First-principles data

Within r2SCAN meta-GGA, NbMo6 (space group R-3m) is found to have a bulk modulus of 258 GPa.

Within DFT (PBEsol), ZnMnGa4S8 (space group P-4) (temperature: 300) is found to have a share of the heat-carrying phonons' scattering that is by four-phonon collisions at 300 K by the Boltzmann equation in PBEsol of 9.0 % and a free path beyond which half of the heat is carried at 300 K by the Boltzmann equation in PBEsol of 125.2 nm.

Zr3C2 (space group R-3m) was studied in r2SCAN+rVV10, for the best-conducting or the mean polarisation (remark: above a zero of ε1 at 0.37 eV that is too damped to count), where its energy of the lowest plasmon for the best-conducting or the mean polarisation equals 16.88 eV.

tetragonal AlHg₂CuTe₄ (space group I4̄) (temperature: 600, bands: hse06, carriers: electrons, doping: 19) was studied in strained cells' stresses (r2SCAN+rVV10), where its longitudinal modulus, as AMSET was given it equals 76 GPa.